DFT results

CaB2C2 (space group I4/mcm), carriers: holes, per-atom: 0.05
functional: DFT-PBEsol
superconducting Tc at 0.05 holes/atom: 68.4 K
anisotropic Tc at a doping of 0.05 holes per atom: 66.0 K
e-ph coupling parameter with 0.05 electrons removed per atom: 1.28
Allen–Dynes logarithmic average frequency (0.05 holes/atom): 53.5 meV

CuCdGaS3 (space group Cm), carriers: holes, per-atom: 0.05
functional: DFT-PBEsol
superconducting Tc at 0.05 holes/atom: 0.0 K
anisotropic Tc at a doping of 0.05 holes per atom: 0.0 K
e-ph coupling parameter with 0.05 electrons removed per atom: 0.10
Allen–Dynes logarithmic average frequency (0.05 holes/atom): 12.4 meV

In3GaP4 (space group P-43m), carriers: holes, per-atom: 0.05
functional: DFT-PBEsol
superconducting Tc at 0.05 holes/atom: 0.0 K
anisotropic Tc at a doping of 0.05 holes per atom: 0.0 K
e-ph coupling parameter with 0.05 electrons removed per atom: 0.18
Allen–Dynes logarithmic average frequency (0.05 holes/atom): 16.2 meV